DFT results

When a Si atom (bonded to 4 O at 1.57 to 1.74 Å; 2.2 Å from the defect's centre; 1.6 Å into the amorphous SiO2 from the interface) at an O vacancy (charge +2; 3.1 Å into the amorphous SiO2 from the interface) in a stack of a-HfO2/a-SiO2 stack is calculated with PBEsol ΔSCF on HSE06 geometries (remark: atoms' shifts narrowly missed their lab check; one small model of the interface; includes a wider rearrangement of the stack; the frozen core made Si's shifts 12% too large in test molecules), the final-state (screening) part of the Si 2p shift (relative to the mean line inside the amorphous SiO2 without the defect) is -0.22 eV.
We ran PBEsol ΔSCF on HSE06 geometries on a Si atom (bonded to 4 O at 1.59 to 1.82 Å; 2.9 Å from the defect's centre; 6.1 Å into the amorphous SiO2 from the interface) at an O vacancy (charge +2; 4.6 Å into the amorphous SiO2 from the interface) in a stack of orthorhombic Hf0.5Zr0.5O2(100) on amorphous SiO2 (remark: atoms' shifts narrowly missed their lab check; one small model of the interface; the alloy is an ordered stand-in; atoms move off their sites; the frozen core made Si's shifts 12% too large in test molecules) and found that its final-state (screening) part of the Si 2p shift (relative to the same atom without the defect) is -0.13 eV.
When interstitial Si in α-quartz SiO2 in P3221 (charge +4, atom: Si with 4 O at 1.56 to 1.75 Å and 1 Si at 2.62 Å, part of the defect) is calculated with r2SCAN ΔSCF (remark: such values missed their lab check; the frozen core may make Si's shifts 10 to 20% too large), the final-state (screening) part of the Si 2p shift (relative to the perfect crystal) is -0.12 eV.